Computed values

Compound; Space group; System; Functional; Remark; Result
Hf₂ZrBa₃O₉; P4/mmm; +1.5% uniaxial strain along [001]; PET-MAD-S 1.6+D3(BJ) (machine-learned potential); -; "E_strained − E_unstrained 2.933 meV per atom; uniaxial stress σ (positive in tension) 4.225 GPa"
NiCoO₂; P2/m; +1.6% biaxial strain in the (100) plane; AM05; doubtful; density of states N(E) averaged over approximately EF ± 0.4 eV 1.068 states/eV per atom
NaLiNbO2; Cm; -; PBE; -; E_f -1.69 eV/atom
BaSrTi2O6; I4mm; -2.4% biaxial strain in the (001) plane; GLLB-SC; doubtful; hole effective mass mh* harmonically averaged over directions 1.619 mₑ
Li₂MgP; Pnma; -; AM05; doubtful: it includes the strain energy of another functional's geometry; E_f -0.46 eV/atom
MnI₂; -; isolated sheet, on the lattice of MgI2; PBE+D2; -; max. atomic spin moment ms 4.168 μB
BiPbPd; I4mm; +1.5% biaxial strain in the (001) plane; PBE+D3(BJ); -; calculated bandgap energy 0.00 eV
Mn2Ir5GeP2; Pbam; -; PBE; -; volume 14.6 Å³ per atom
CrSe; F-43m; -; PBEsol; -; total magnetic moment per atom 2.00 μB per atom
In2CTe; R-3m; -; PET-OMAD-S (machine-learned potential); -; "Hill shear modulus 29.40 GPa; Young's modulus E in the Hill approximation 78.59 GPa; C11 130.6 GPa; C12 60.94 GPa; C13 54.39 GPa; C33 122.3 GPa"
GaInSc₂Se₆; R3; +1% biaxial strain in the (0001) plane; r2SCAN; -; εzz (z normal to the (0001) plane) -0.933 %
ZrHfGe₂O₈; Pmm2; at 7.5 GPa; PBEsol; -; volume 10.0 Å³ per atom